First-principles data

1. Cs2NbSeCl5 (I4mm), (100)-oriented surface, 7.3 Å film: hybrid DFT (HSE06) surface energy 0.1 J/m2
2. KZnP (P6_3/mmc), (11-20)-oriented surface, 10.1 Å film: HISS (remark: doubtful: it includes the strain energy of another functional's geometry) surface energy 0.6 J/m2
3. Ru2IrSi3 (P4/mmm), (110)-oriented surface, 6.3 Å film: DFT (PBEsol) surface energy 1.4 J/m2
4. LaTi2Ga4 (I4/mmm), (101)-oriented surface, 12.7 Å film: DFT (PBEsol) surface energy 1.4 J/m2
5. BaBi3 (Pm-3m), (111)-oriented surface, 8.8 Å film: DFT (PBEsol) surface energy 0.4 J/m2
6. Pb4Cd2Se5Te (P-3m1), (10-10)-oriented surface, 3.7 Å film: optB88-vdW surface energy 0.5 J/m2
7. HfZrNb2Si2 (I4mm), (100)-oriented surface, 3.8 Å film: PET-OMAD-S (machine-learned potential) surface energy 2.3 J/m2
8. Ag2Zn3Ga2 (C2/m), (001)-oriented surface, 19.6 Å film: GAM (remark: doubtful: it includes the strain energy of another functional's geometry) surface energy 0.7 J/m2